First-principles data

Task: estimate the CCSD(T) with measured sublimation enthalpies result for the reaction Mo(CH2CHCH2)Cp(CO)2(g) + 18 H2O(g) → Mo(s) + 10 CO2(g) + 23 H2(g).
Answer: reaction enthalpy at 298 K 6.34 eV

Task: estimate the ωB97M-V with measured sublimation enthalpies result for the reaction RhCp(CO)2(g) + 23/6 O3(g) → Rh(s) + 2/3 CpH(g) + 5/3 CO2(g) + 2 CO(g) + 23/6 O2(g) + 1/2 H2O(g) (remark: this method missed its lab check).
Answer: reaction enthalpy at 298 K -15.32 eV

Task: estimate the ωB97M(2) with measured sublimation enthalpies result for the reaction Ir(C2H4)2(acac)(g) + 5/2 H2(g) → Ir(s) + 2 C2H4(g) + 2 CO(g) + 3 CH4(g) (acac: acetylacetonate) (remark: the same calculation in ωB97M-V missed its lab check).
Answer: reaction enthalpy at 298 K -0.49 eV

Task: estimate the ωB97M-V with measured sublimation enthalpies result for the decomposition of RuO₄(g) into Ru(s) and 2 O₂(g) (remark: this method missed its lab check).
Answer: reaction enthalpy at 298 K 0.17 eV